DFT results

## Au3AgIn5(100) surface [I-4m2], t_film = 9.2 Å
PET-OMat-S (machine-learned potential) results
surface energy: 0.52 J/m2

## PtPdTe2Se2(010) surface [P21/c], t_film = 9.8 Å
PET-MAD-S 1.6 (machine-learned potential) results
surface energy: 0.32 J/m2

## NbO2(010) surface [P-1], t_film = 8.6 Å
optB88-vdW results
remark: doubtful: it includes the strain energy of another functional's geometry
surface energy: 1.07 J/m2

## Sc5RhGa4(110) surface [P4/mmm], t_film = 4.7 Å
r2SCAN+SOC results
remark: doubtful: it includes the strain energy of another functional's geometry
surface energy: 1.34 J/m2

## Sr3IrN3 [P63/m], (0001) surface, 5.2 Å film
PET-MAD-S 1.6 (machine-learned potential) results
surface energy: 0.70 J/m2

## CuO [I4/m], (100) surface, 6.8 Å film
SevenNet-l3i5 (machine-learned potential) results
surface energy: 0.38 J/m2

## SnGe2Se2Te(010) surface [Cmc21], t_film = 9.1 Å
hybrid DFT (HSE06) results
surface energy: 0.11 J/m2

## NiAs-type AlP(10-10) surface, t_film = 15.5 Å
DFT (r2SCAN) results
surface energy: 1.18 J/m2

## TaNbNi(100) surface [Fddd], t_film = 5.0 Å
DFT (r2SCAN) results
surface energy: 2.61 J/m2

## Bi2AsSe(11-20) surface [R-3m], t_film = 10.2 Å
hybrid DFT (HSE06) results
remark: doubtful: it includes the strain energy of another functional's geometry
surface energy: 0.20 J/m2

## Au6Ag5Cu(001) surface [Immm], t_film = 12.1 Å
SG4 results
remark: doubtful: it includes the strain energy of another functional's geometry
surface energy: 1.18 J/m2

## Y2Sb(100) surface [I4/mmm], t_film = 8.7 Å
HISS+SOC results
remark: doubtful: it includes the strain energy of another functional's geometry
surface energy: 0.94 J/m2

## CuGeP2(110) surface [I-42d], t_film = 7.5 Å
hybrid DFT (HSE06) results
remark: doubtful: it includes the strain energy of another functional's geometry
surface energy: 0.71 J/m2

## Sc4Au3In(11-20) surface [R-3m], t_film = 7.2 Å
SOGGA results
remark: doubtful: it includes the strain energy of another functional's geometry
surface energy: 1.29 J/m2

## LaAuSn(11-20) surface [P63mc], t_film = 4.8 Å
hybrid DFT (HSE06) results
remark: doubtful: it includes the strain energy of another functional's geometry
surface energy: 1.07 J/m2

## Ti5Pd(100) surface [Cmmm], t_film = 4.4 Å
hybrid DFT (HSE06) results
remark: doubtful: it includes the strain energy of another functional's geometry
surface energy: 1.89 J/m2